{"compound": "B-niobium(V) oxide", "space_group": "C2/c", "system": "potassium-for-niobium substitution (K_Nb)", "method": "HSE06", "shortest K–O bond length, q = -1 [Å]": 2.41, "displacement of K from the lattice site in charge state -1 [Å]": 0.62, "shortest K–O bond length, q = -2 [Å]": 2.41, "displacement of K from the lattice site in charge state -2 [Å]": 0.55, "shortest K–O bond length, q = -4 [Å]": 2.36, "displacement of K from the lattice site in charge state -4 [Å]": 0.38}
{"compound": "cubic perovskite SrTiO3", "system": "K on Ti's site", "method": "HSE06", "remark": "this charge state isn't settled", "shortest K–O bond length, q = -1 [Å]": 2.31, "displacement of K from the lattice site in charge state -1 [Å]": 0.69, "shortest K–O bond length, q = -3 [Å]": 2.26, "displacement of K from the lattice site in charge state -3 [Å]": 0.01}